First-principles data

Q: What does WC give for Y3RhAgPdGa3 (P-6) (remark: doubtful: it includes the strain energy of another functional's geometry)?
A: The energy of mixing from Y3RhPd2Ga3 and Y3RhAg2Ga3 in the P-62m structure is -2.853 meV/atom.